{"compound": "Mn₄FeIr₃H", "space_group": "No. 123", "method": "DFT-r2SCAN", "calculated electronic band gap [eV]": 0.00}
{"compound": "Li₂CaGeO₄", "space_group": "No. 121", "method": "DFT-r2SCAN", "ΔH_f [eV atom⁻¹]": -2.45}
{"compound": "Mg₂NCl", "space_group": "No. 160", "method": "DFT-r2SCAN", "total magnetic moment per atom [μB per atom]": 0.00}
{"compound": "V₄C₂N", "space_group": "No. 15", "system": "no spin", "method": "DFT-r2SCAN", "D_calc [g/cc]": 5.82, "cohesive energy per atom [eV atom⁻¹]": 6.33, "D(E_F) [per eV per atom]": 0.54}
{"compound": "alpha-TiNI", "space_group": "No. 59", "method": "HSE06+D3", "total magnetic moment per atom [μB per atom]": 0.00}
{"compound": "Ca₄Ta₂O₉", "space_group": "No. 143", "method": "DFT-r2SCAN", "total magnetic moment per atom [μB per atom]": 0.00}
{"compound": "Lu4Ru4Ir3As6", "space_group": "I4/mmm", "method": "DFT-PBE", "total magnetic moment per atom [μB per atom]": 0.00}
{"compound": "LiSrAgTe₂", "space_group": "No. 62", "method": "r²SCAN+rVV10", "ΔH_f [eV atom⁻¹]": -1.15}